Computed values

| Compound | Symmetry | Method | Remark | Result |
|---|---|---|---|---|
| CsRbOsO4 | I-4 | r2SCAN+D3(BJ)-ATM | - | effective mass of electrons 3.29 m_e |
| ZrCo2As2 | I4/mmm | PBEsol | - | magnetization M 0.23 Bohr magnetons per atom |
| Mg2Y2ZnAu3 | I4mm | PBEsol | without LO-TO splitting | ω_max(Γ) 238 cm-1 |
| In4BP4Bi | Imm2 | r2SCAN | - | heat of formation -0.01 eV atom⁻¹ |